Simulation summary

Task: estimate the GGA-PBEsol result for Cs4Cu3Ag [Pmm2] (-1% biaxial strain in the (001) plane).
Answer: energy relative to the unstrained cell 0.479 meV/atom and mean in-plane stress, positive in tension -0.215 GPa

Task: estimate the TM result for BeSeTe2Zn2 [#156].
Answer: volume 24.0 Å³/atom

Q: What does DFT-LDA give for CsMg2NaP2 [#99]?
A: The hole mass (harmonic mean over directions) is 0.651 m_e.

Q: What does r²SCAN give for GeNbTa [#69] (keeping the TaNbSi lattice)?
A: The density of states within about 0.2 eV of the Fermi level is 0.626 states/eV per atom.